DFT results

DFT-r2SCAN predicts that Nb4MoGe5Sb5 in P4/n has an E_f of -0.29 eV atom⁻¹.
r2SCAN+rVV10 gives the (10-12) surface of Li2Ca6NiCu3As6 in P-62m (no spin) an E_surf of 1.09 J m-2.
r2SCAN+rVV10 predicts that Cu2HgSiSe3S in Cm, monoclinic has a calculated band gap of 0.38 eV.
DFT-r2SCAN gives 6H-BaTcO3 in P63/mmc an atomic volume of 13.6 Å³ per atom.